DFT results

DFT (r2SCAN) run on geikielite (MgTiO3) (R-3), at 2.5 GPa (remark: doubtful) finished: hole conductivity effective mass (directional harmonic mean) = 2.389 m_e
DFT-PBEsol run on K₂Hf₂O₅ (Pnna), -2.25% biaxial strain in the (001) plane finished: first-shell K bond distance (max.) = 2.674 Å, (001) out-of-plane strain = 2.473 %
optB86b-vdW run on MoN (I4/mmm) (remark: doubtful: the k-mesh, or the interpolation on it, may be too coarse) finished: density of electronic states g(E) within roughly 0.2 eV on either side of the Fermi level = 0.457 states/eV per atom
DFT-PBEsol run on SnGe (P3m1), +2% biaxial strain in the (0001) plane finished: strain energy E_s = 7.173 meV per atom, mean in-plane stress σ_∥ (positive = tensile) = 2.044 GPa
optB88-vdW run on Y₂InGaSe₆ (P-3m1) finished: volume per atom = 30 A^3/atom
DFT-PBEsol run on LiH₂N (I-4), at 2 GPa finished: average electron effective mass = 0.56 m_e
optB86b-vdW run on AlN (F-43m) finished: G_VRH = 121.6 GPa, VRH Young's modulus = 303.0 GPa, elastic stiffness constant C11 = 287.2 GPa, elastic stiffness constant C12 = 154.6 GPa, elastic stiffness constant C44 = 182.3 GPa [experiment: AlN (P63mc): shear modulus 126 GPa (ceramic, hot-pressed), Young's modulus 350 GPa (typical value)]
DFT-PBEsol run on TaNb₃P₄ (C2), -3% biaxial strain in the (001) plane finished: volume per atom = 15 A^3/atom
DFT-PBEsol run on TiPtSTe₃, isolated sheet, -0.75% biaxial strain in its plane finished: mean nearest-neighbour distance = 2.528 Å, out-of-plane distance between the outermost atoms = 3.469 Å, distance from sulfur to the closest atom in its first coordination shell = 2.356 Å, first-shell S bond distance (max.) = 2.474 Å
MACE-MPA-0 (machine-learned potential) run on Al2NAs (Pmn21) (remark: doubtful: it relaxed to a cell whose proportions differ from the given one's by over 8%) finished: heat of formation = -0.8 eV/atom
DFT-PBE run on Pb₆S₅Se (C2/m) finished: computed energy gap = 0.4 eV
PET-MAD-S 1.6 (machine-learned potential) run on InAl2N3 (Cc), +0.75% biaxial strain in the (010) plane finished: volume per atom = 12 A^3/atom
MS2 run on Ti₂PdPtSi₄ (Pm) (remark: doubtful) finished: density of electronic states g(E) within roughly 0.2 eV on either side of the Fermi level = 0.262 states/eV per atom
Stillinger-Weber (force field) run on Hg₂SeTe (R3m), +1% uniaxial strain along [0001] finished: volume per atom = 31 A^3/atom
PET-MAD-S 1.6 (machine-learned potential) run on Hg₂SSe (P3m1) (remark: without LO-TO splitting) finished: ω_max(Γ) = 262 cm-1
BLYP run on GaAlP₂ (P3m1), +0.8% uniaxial strain along [0001] finished: average electron effective mass = 0.12 m_e